DFT results

antipolar o-HfO2 (Pbca) with 9.38% Cd cation substitution compensated by 4.69% vacancies on the O sublattice, fully relaxed, single Hf29Cd3O61 SQS
functional: r2SCAN+rVV10
mean Bader charge of Cd: 1.33 e
mean Bader charge of Hf: 2.72 e
mean Bader charge of O: -1.36 e